Computed values

Formula  Space group  Method  5d-projected local density of states at the Fermi level per eV per lanthanum atom  4f-projected local density of states at the Fermi level per eV per lanthanum atom  4d-projected local density of states at the Fermi level per eV per strontium atom
SrLa7  Fm-3m  r²SCAN  1.22  0.12  0.51